Simulation summary

With SCAN0, we obtain for monoclinic C2H6Cd (space group P2_1/c) (pressure: 6 GPa) a calculated direct gap Eg,dir of 5.922 eV.
With TASK, we obtain for rhombohedral RbCl3 (space group R-3m) a calculated direct gap Eg,dir of 3.546 eV.
With HSE06 hybrid DFT, we obtain for tetragonal Ga4NPAs2 (space group P-4m2) a calculated direct gap Eg,dir of 0.803 eV and a median optical transition energy of 5.413 eV.
Calculations on monoclinic In8Al2P8BiSb (space group Pm) (-2% (010) biaxial strain) with HSE12s yield a calculated direct gap Eg,dir of 0.602 eV.
With HSE06 hybrid DFT, we obtain for cubic double perovskite barium zinc tungstate a calculated direct gap Eg,dir of 4.508 eV and a median optical transition energy of 9.715 eV.
With DD-RSH-CAM, we obtain for tetragonal Ca3Ga2O6 (space group I4/mmm) (+2% uniaxial strain parallel to [100]) a calculated direct gap Eg,dir of 5.468 eV and a median optical transition energy of 11.99 eV.
With HSE06+D3, we obtain for monoclinic Hf2Zr2Se7Te (space group Pm) (uniaxially strained by +1.5% along [100], zero transverse strain) a calculated direct gap Eg,dir of 0.524 eV, an E_strained − E_unstrained of 1.929 meV per atom and a uniaxial stress (+ tensile, − compressive) of 1.598 GPa.
Calculations on monoclinic ScAgSe2 (space group C2/m) with HSE06 hybrid DFT yield a calculated direct gap Eg,dir of 2.043 eV and a total-energy difference E − E_P3m1 of -0.03 meV per atom.
With HSEsol, we obtain for rhombohedral CsBiCl6 (space group R-3m) a calculated direct gap Eg,dir of 1.926 eV.
Calculations on gamma-selenium dioxide (space group Pmc2_1) (under biaxial strain of -3% in the (001) plane, other dimensions fixed) with HSE06+D3(BJ) yield a calculated direct gap Eg,dir of 5.428 eV.
Calculations on orthorhombic SiSeS (space group Pbcm) (Pbcm-type order, 33% pairs of dissimilar atoms) with GLLB-SC yield a calculated direct gap Eg,dir of 4.538 eV.
With HSE06 hybrid DFT, we obtain for rhombohedral Mg3HgZnSe5 (space group R3m) a calculated direct gap Eg,dir of 1.612 eV.
Calculations on monoclinic Cs4CdZnSn2 (space group C2/m) with revM06 yield a calculated direct gap Eg,dir of 2.013 eV.
Calculations on tetragonal Bi2O2Se (bismuth oxyselenide) (space group I4/mmm) (-1.5% uniaxial strain parallel to [100]) with OFR2 yield a calculated direct gap Eg,dir of 1.453 eV.
Calculations on monoclinic TaNbO5 (space group Pm) (under biaxial strain of +2.4% in the (001) plane, other dimensions fixed) with AM05 yield a calculated direct gap Eg,dir of 2.070 eV.
With HSE06 hybrid DFT, we obtain for B1 zinc oxide (-1% uniaxial strain parallel to [111]) a calculated direct gap Eg,dir of 3.889 eV, an E_strained − E_unstrained of 0.743 meV per atom and a uniaxial stress (+ tensile, − compressive) of -2.526 GPa. Measurements on unstrained ZnO (adamantine, P63mc) find a band gap of 3.3 eV (300 K).
With vdW-DF3-opt2, we obtain for monoclinic Cd2ZnWO6 (space group P2_1/c) a calculated direct gap Eg,dir of 2.420 eV.
With DD-r2SCANH, we obtain for orthorhombic BaGa2Se4 (space group Cccm) (+2.25% (010) biaxial strain) a calculated direct gap Eg,dir of 3.493 eV.
Calculations on tetragonal AgCuZnSiTe4 (space group I-4) with HSE06 hybrid DFT yield a calculated direct gap Eg,dir of 1.005 eV.
With HSE06+D3(BJ), we obtain for triclinic C24H16F4I2N2 (space group P-1) (-1.2% uniaxial strain parallel to [010]) (remark: doubtful: the cells may differ in a second way, such as a distortion that only some of them made, so their differences needn't come from the stated change) a calculated direct gap Eg,dir of 4.393 eV and an orientationally averaged effective hole mass (harmonic average) of 4.985 mₑ.
Calculations on Na2TiF6 (space group P-31m) (on the lattice of Na2ZrF6) with DD-r2SCANH yield a calculated direct gap Eg,dir of 10.76 eV.
With optB88-vdW, we obtain for monoclinic Sc2Bi2Sb2Se9 (space group Cm) a calculated direct gap Eg,dir of 1.016 eV.
Calculations on tetragonal Li2TlAsS4 (space group I-42m) (+0.5% (100) biaxial strain) with DD-r2SCANH yield a calculated direct gap Eg,dir of 2.920 eV and a median optical transition energy of 7.152 eV.
Calculations on Cs3InF6 (space group Fm-3m) with HSE06 hybrid DFT yield a calculated direct gap Eg,dir of 7.672 eV.
With HSE06 hybrid DFT, we obtain for monoclinic Rb2MgZn2S4 (space group C2/m) a calculated direct gap Eg,dir of 3.878 eV.
With r2SCAN+D4, we obtain for Ga2Al3P5 (space group R3m) a calculated direct gap Eg,dir of 2.419 eV.
Calculations on triclinic C9H7N5 (space group P-1) (pressure: 3 GPa) with evGW0@PBEsol yield a calculated direct gap Eg,dir of 5.949 eV.
Calculations on monoclinic C4H10Se (space group P2_1) (pressure: 3 GPa) with DD-r2SCANH yield a calculated direct gap Eg,dir of 5.883 eV.
Calculations on rhombohedral BiGaCl6 (space group R-3) (lattice fixed to that of BiAlCl6) with HSE06 hybrid DFT yield a calculated direct gap Eg,dir of 3.864 eV, a Hill-averaged shear modulus GH of 18.03 GPa, an E_VRH of 44.50 GPa, an elastic stiffness coefficient c11 of 47.40 GPa, an elastic stiffness coefficient c12 of 8.05 GPa and an elastic stiffness coefficient c13 of 22.15 GPa.
With BLYP, we obtain for NaScAs2O7 (space group C2) (+1% biaxial strain in the (001) plane) a calculated direct gap Eg,dir of 2.844 eV.
Calculations on cubic Cs2LiIrO6 (space group Fm-3m) with SOGGA11-X yield a calculated direct gap Eg,dir of 3.167 eV.
With HSE06+D3, we obtain for triclinic C10H6Te2 (space group P-1) (under biaxial strain of -3.6% in the (001) plane, other dimensions fixed) a calculated direct gap Eg,dir of 2.771 eV and an orientationally averaged effective hole mass (harmonic average) of 1.671 mₑ.